DFT results

We ran transition-state theory on HSE06-D3(BJ)//r²SCAN+rVV10 with a ωB97M-V cluster correction on the reaction O-SiHCl2* + NH3 → O-SiCl2(NH2)* + H2 (co-reactant's ligand exchange; following O-H* + SiHCl3 → O-SiHCl2* + HCl; the grafted Si is bonded to one O of the surface) on hydroxylated α-cristobalite SiO2(101) (single silanols, 4.9 OH/nm²) (A_cell = 1.63 nm²) (remark: r2SCAN+rVV10 missed its lab check on barriers) and found that its log10 of the rate constant of crossing the barrier in s⁻¹ (from the adsorbed state, 300 °C) is -1.3 and its log10 of the rate constant of crossing the barrier in s⁻¹ (from the adsorbed state, 400 °C) is 0.7.
We ran transition-state theory on HSE06-D3(BJ)//r²SCAN+rVV10 on the etch step (*N)2GeF2 + HF(g) + H2O(g) → (*N)GeF3···*NH + H2O(g) (HF adding across the Ge-N back bond, with H2O as the proton's relay; once the site has reacted with 1 HF; Ge in place of the reacting Si atom; the site also has a dative bond to *NH2) on NH2/NH-terminated β-Si3N4(0001) (6.0 NH2/nm², 6.0 NH/nm²) (A_cell = 1.50 nm²) (remark: r2SCAN+rVV10 missed its lab check on barriers; a higher saddle may lie on the way) and found that its log10 of the rate constant of crossing the barrier in s⁻¹ (from the adsorbed state, 25 °C) is -5.5, its log10 of the rate constant of crossing the barrier in s⁻¹ (from the adsorbed state, 250 °C) is 2.2 and its log10 of the rate constant of crossing the barrier in s⁻¹ (from the adsorbed state, 600 °C) is 6.4.